With r²SCAN, we obtain for NiCuZn (space group P2/m) an energy of formation of -0.2 eV per atom.

Calculations on thallium(I) fluoride (space group Pbcm) with vdW-DF-cx yield an energy of formation of -1.7 eV per atom. As measured, it has a formation enthalpy of -324.6 kJ/mol (298 K).

With PBEsol, we obtain for Na8(O2)(PO4)2 (space group C2) an energy of formation of -2.0 eV per atom.

Calculations on yttrium oxytelluride (space group I4/mmm) with HSE06 yield an energy of formation of -3.1 eV per atom.

With r²SCAN, we obtain for ThZrO4 (space group R-3m) an energy of formation of -3.9 eV per atom.

With PBE, we obtain for cubic Laves phase LaRu2 an energy of formation of -0.1 eV per atom.

With r²SCAN, we obtain for Pt4Al4H (space group R3) (spin-unpolarized) an energy of formation of -0.9 eV per atom.

Calculations on BaPt2 (space group Fd-3m) with r²SCAN yield an energy of formation of -0.9 eV per atom.